Calculated properties

gas-phase dissociation SeCl(SMe) → Se(SMe) + Cl
functional: B2GP-PLYP-D3(BJ)//ωB97X-D3(BJ)
remark: not checked against measurements
0 K bond dissociation energy: 2.29 eV

polar Pca2₁ phase of HfO2 with 3.12 cat.% Mg and compensating vacancies on 1.56% of O sites, -1% biaxial strain relative to the polar phase's (001) plane, lowest-energy orientation for this phase, one Hf31MgO63 SQS cell
functional: HSE06 on r2SCAN+rVV10 geometries
remark: not checked against measurements
energy of the highest filled state with respect to the polar Pca2_1 film's, with the anions as the alignment reference: 0.00 eV
CBM relative to the polar Pca21 film's CBM, anion-aligned: 0.00 eV